Simulation summary

| formula | space group | system | theory | minimum In–In separation [Å] |
|---|---|---|---|---|
| Ru2Zn11In | Pmma | middle pair | DFT (r2SCAN) | 3.743 |